Computed values

DD-PBE0 on HSE06 geometries predicts that the W–Ga complex (W<sub>Hf</sub>–Ga<sub>Hf</sub>) in ordered Hf<sub>0.5</sub>Zr<sub>0.5</sub>O<sub>2</sub> (Pc, #7) (polar orthorhombic phase, Hf and Zr in alternate (001) planes, charge 0, spin 1/2, about C1 symmetry, nucleus: Zr with 7 O at 2.06 to 2.27 Å, 3.39 Å from the atom with the most spin) (remark: not checked against measurements) has a quadrupole coupling eQVzz/h of ⁹¹Zr of 30.8 MHz.
r2SCAN on r2SCAN+rVV10 geometries predicts that a C atom (bonded to 3 H and N; one of 8 alike) of intact adsorbed Hf(NMe2)4 on AlN(10-10), with one OH on each top Al and one H on each top N (coverage 1.08 per nm²) (remark: the surface is metastable, as it has a lower form; at best metastable, as a reacted form is lower) has a Bader charge of C (ground state) of 0.36 e, a Bader charge of C (with the core hole, counting its charge) of -0.74 e, an adsorbate's gain of Bader electrons with the core hole (which overstates the charge transfer) of 0.08 and a range of the initial-state C 1s shifts over the like atoms (highest less lowest) of 0.67 eV.
DFT (PBEsol) predicts that perovskite BaZrO3 with 2 Nd for Ba and 1 Ba vacancy in 8 formula units (lowest arrangement found, stress-free, space group Pmm2, pseudocubic axes a ≤ b ≤ c) (remark: not checked against measurements; includes local shifts around the defects) has a mean polar displacement of Zr along a of 0.076 Å, a mean polar displacement of Zr along b of 0.000 Å and a mean polar displacement of Zr along c of 0.000 Å.
DFT (r2SCAN) predicts that an In atom (with a share of the trapped electrons; neighbours O at 2.06, 2.14 and 2.16 Å; nearest metal Zn at 2.99 Å; 1.23 Å from the defect) at an O vacancy (charge 0; the missing O was bonded to 3 In and 1 Zn; nearest metals In at 1.2 Å, In at 2.2 Å, In at 2.4 Å, Zn at 2.6 Å and In at 3.6 Å) in amorphous ternary oxide containing indium and zinc in a mole ratio of 2 to 1 (remark: such values missed their lab check, which had only other elements; a learned potential made the glass; it may ionize in a larger cell) has a quadrupole coupling C_Q of ¹¹⁵In of -233 MHz and a field-gradient asymmetry η of 0.81.
ωB97M-V/SMD//B3LYP-D4 gives the intermediate in the aqueous cleavage of the Si-O bond of Si(OH)3-OAl(OH)3⁻ (a cluster model of a silicate of Al) by acid hydrolysis with H3O⁺ (3 further explicit waters, etchant at 1 mol/L, associative path; at this point: adduct) a Si-O Wiberg bond order (bond to the leaving group) of 0.51, an intrinsic atomic orbital charge on the central Si of 1.89 e and an intrinsic atomic orbital charge on the leaving O of -0.88 e.
DFT (r2SCAN) gives F-decorated O vacancy near the interface of amorphous La<sub>2</sub>O<sub>3</sub> on amorphous SiO<sub>2</sub> (6.1 Å into the amorphous La2O3 from interface 1) (remark: one site in one model; a nearby site is lower; a lower state of another sort isn't counted; a lower structure may be missing; not checked against measurements) a binding energy (positive if bound) relative to interstitial F 5.2 Å into the amorphous La2O3 (Fermi level at the VBM of amorphous La2O3) of 2.25 eV.
r2SCAN with half a core hole gives an O atom (neighbours Ga at 1.86 Å (which has 4 O), Zn at 2.01 Å (4 O), Zn at 2.01 Å (4 O), Zn at 2.18 Å (4 O); 2.73 Å from the defect) at an O vacancy (charge +2; the missing O was bonded to 4 Zn; nearest metals Zn at 2.1 Å, Zn at 2.4 Å, Zn at 2.5 Å, Zn at 2.9 Å and Ga at 3.0 Å) in amorphous ternary oxide containing gallium and zinc in a mole ratio of 1 to 2 (1 eV broadening, energy scale calibrated to ZnO's measured peak) (remark: not checked against measurements; a learned potential made the glass; includes a lasting rearrangement of the glass) a peak cross-section of the O K-edge absorption (1st of 2 peaks) of 0.98 Mb and a peak cross-section of the O K-edge absorption (2nd of 2 peaks) of 1.47 Mb.
rev-vdW-DF2 on r2SCAN+rVV10 geometries predicts that the reaction Si-O + H2 → Si-H + H-O of one molecule with one Si-O bond in SiOₓ glass (x = 1.5, simulated as Si<sub>44</sub>O<sub>66</sub>) (at the bond with the lowest transition state found) (remark: barely checked against measurements; the glass is a bond-switching model; probably about 0.2 eV too low, to judge by coupled cluster on molecules) has an activation barrier (from the molecule's lowest state beside the bond) of 1.92 eV.
r2SCAN ΔSCF on r2SCAN+rVV10 geometries predicts that a C atom (bonded to 3 H and C; one of 6 alike) of intact adsorbed Al(iBu)3 on hydroxylated α-Al2O3(0001), with 15.3 bridging OH per nm² (coverage 0.73 per nm²) (remark: not checked against measurements) has a core-level C 1s binding-energy shift (relative to C bonded to 3 H and C in gaseous Al(iBu)3, a mean over 6 such atoms) of -1.59 eV, an initial-state part of the C 1s shift (relative to C bonded to 3 H and C in gaseous Al(iBu)3, a mean over 6 such atoms) of -0.85 eV and a final-state (screening) part of the C 1s shift (relative to C bonded to 3 H and C in gaseous Al(iBu)3, a mean over 6 such atoms) of -0.74 eV.
HSE06 on r2SCAN geometries predicts that crystalline InGaZnO<sub>4</sub> (R3m) at a substitutional Sc doping level of 1.4×10²¹/cm³ (Ga-site fraction 11.1%) (crystal with Ga and Zn in separate layers, periodic array of neutral dopants, at the undoped r2SCAN lattice, no spin-orbit coupling) (remark: not checked against measurements) has a dopant scattering potential for electrons (rms matrix element times cell volume, between states 0.73 Å⁻¹ apart and 1.51 eV from the band edge) of 57 eV Å³.
rev-vdW-DF2 gives SiH<sub>2</sub>OH* dissociation to SiH<sub>2</sub>* + OH* on Mo<sub>5</sub>Si<sub>3</sub>(110)-Si a O-Si distance in the transition state (breaking bond) of 2.44 Å, a magnitude of the transition state's imaginary frequency (rigid slab) of 171 cm-1, a net Bader charge on the adsorbate in the transition state of -0.68 e and a zero-point correction to the forward barrier of -0.04 eV.
HSE06 on r2SCAN+rVV10 geometries predicts that a parallel bilayer of GaSe-type AlSe on HfSe2 in AbC BccB stacking (sites lettered from the bottom, anions in capitals, strained to a common lattice) (remark: not checked against measurements) has a computed band gap of 1.26 eV.
LAK with a full core hole on r2SCAN geometries gives an O atom (neighbours Zn at 1.92 Å (which has 4 O), In at 2.10 Å (5 O), In at 2.25 Å (7 O)) in amorphous ternary oxide containing indium and zinc in a mole ratio of 1 to 1 (defect-free, quenched sample 7, 1 eV broadening, energy scale calibrated to ZnO's measured peak) (remark: not checked against measurements; a learned potential made the glass) a peak cross-section of the O K-edge absorption (1st of 4 peaks) of 0.98 Mb, a peak cross-section of the O K-edge absorption (2nd of 4 peaks) of 0.62 Mb, a peak cross-section of the O K-edge absorption (3rd of 4 peaks) of 0.59 Mb and a peak cross-section of the O K-edge absorption (4th of 4 peaks) of 0.44 Mb.
ωB97X-D3(BJ) predicts that the gas-phase adduct of RhF<sub>6</sub> with CH<sub>3</sub>OH preceding protonolysis to Rh(CH<sub>3</sub>O)F<sub>5</sub> and HF (quartet) has a H-F distance (bond that the reaction forms) of 1.08 Å and a H-F Mayer bond order (bond that the reaction forms) of 0.60.
hybrid DFT (HSE06) gives an O vacancy with added F near the interface of orthorhombic HfO<sub>2</sub>(100) on amorphous SiO<sub>2</sub> (0.7 Å into the orthorhombic HfO2 from interface 1) (remark: one site in one model; not checked against measurements) a binding energy (positive if bound) relative to a free F atom (charge +1 before and after) of 6.93 eV, a binding energy (positive if bound) relative to a free F atom (charge 0 before and after) of 6.06 eV and a binding energy (positive if bound) relative to a free F atom (Fermi level at the CBM of orthorhombic HfO2) of 6.36 eV.
rev-vdW-DF2 predicts that the transition state of fluorine in-diffusion at the silicon-terminated ZrSi<sub>2</sub>(021) surface (axes c < a < b, the most weakly bound atom of an adsorbed layer of 9.8 F atoms/nm² (6 per cell), with the others left on the surface, between its most stable site up to 2.58 Å deep and that 2.58 to 5.16 Å deep) (remark: the saddle leads to a state with another adatom moved) has a vibrational frequency of F in the fixed host (lower of two modes across the path) of 213 cm⁻¹ and a vibrational frequency of F in the fixed host (higher of two modes across the path) of 407 cm⁻¹.